GGA-PBEsol gives BeZn3Te4 (space group P-43m, no. 215) a highest zone-centre vibration of the computed cell of 431.6 cm⁻¹ and an energy of mixing from ZnTe and BeTe in the F-43m structure of 11.31 meV/atom. r²SCAN gives Fe2NiGa (space group F-43m, no. 216) a density of states within about 0.2 eV of the Fermi level of 0.480 states/eV per atom, a mean Fermi velocity of 4.507 10⁵ m/s, a spin polarisation near the Fermi level of -22.98 % and a largest spin moment on one atom of 2.871 μB. GGA-PBEsol gives ZrAuZn (space group P63/mmc) a density of states within about 0.2 eV of the Fermi level of 0.456 states/eV per atom, a shear modulus (Hill average) of 55.59 GPa, a Young's modulus (Hill average) of 147.0 GPa, a Drude plasma energy (mean over directions) of 5.280 eV, a Drude plasma energy (in the basal plane) of 3.408 eV and a Drude plasma energy (along c) of 7.772 eV. MACE-MPA-0 (machine-learned potential) gives SnPtO4 (space group I4_1md, no. 109) (remark: without LO-TO splitting) a top optical phonon of 697 cm⁻¹. rev-vdW-DF2 predicts that Sb2S2Te (space group R-3m, no. 166) ((0001)-plane biaxial strain: +0.75%) has a volume of 27 Å³ per atom. Measurements on SrCO3 (Pnma) find a formation enthalpy of -1220.1 kJ/mol (298 K). MACE-MPA-0 (machine-learned potential) predicts that calcite-type SrCO3 (space group R-3c, no. 167) has an energy of formation of -2.4 eV per atom. PET-OMat-S (machine-learned potential) gives SrPbFeTaO6 (space group F-43m) (remark: not the ground state) a lowest optical phonon at the zone centre (negative if imaginary) of -70.72 cm⁻¹. GGA-PBEsol predicts that Mn2FeSi (space group F-43m, no. 216) (remark: not the ground state; doubtful) has an energy of formation of -0.4 eV per atom.